Simulation summary

palladium silicide (Pd₂Si) (#225) | rSCAN | density of states within about 0.2 eV of the Fermi energy 0.566 states/eV per atom | ⟨vF⟩ 5.896 10⁵ m/s | ΔE (vs. P6̄2m phase) 75.41 meV/atom
Au1 Cu4 Lu1 (#216) | WC | density of states within about 0.2 eV of the Fermi energy 0.551 states/eV per atom
Hf2 Mo1 Si2 Zr1 (#42) | r2SCAN+SOC | density of states within about 0.2 eV of the Fermi energy 0.634 states/eV per atom
Nb3 Ta2 Zr1 (#123) | HSE06 | density of states within about 0.2 eV of the Fermi energy 1.188 states/eV per atom
1T-molybdenum ditelluride (#164) | HSE06 | density of states within about 0.2 eV of the Fermi energy 0.303 states/eV per atom | ⟨vF⟩ 3.709 10⁵ m/s
MnPd2Pb (Fm-3m), -1.2% biaxial strain in the (001) plane | LAK | density of states within about 0.2 eV of the Fermi energy 0.421 states/eV per atom | ⟨vF⟩ 7.282 10⁵ m/s | spin polarization ratio near the Fermi energy -8.01 % | maximum local spin moment 4.320 μ_B | strain-induced change in total energy -0.464 meV/atom | average in-plane stress (tensile positive) -0.163 GPa
Ag1 Ba1 Na1 Se4 V1 (#82) | PBEsol | density of states within about 0.2 eV of the Fermi energy 0.437 states/eV per atom | spin polarization ratio near the Fermi energy 99.92 % | maximum local spin moment 0.999 μ_B
Co1 Pt1 W1 (#44), +2% axial strain along [010] at fixed cross-section | HSE06 | density of states within about 0.2 eV of the Fermi energy 0.461 states/eV per atom | ⟨vF⟩ 6.643 10⁵ m/s | strain-induced change in total energy 7.285 meV/atom | σ (uniaxial, tension positive) 8.471 GPa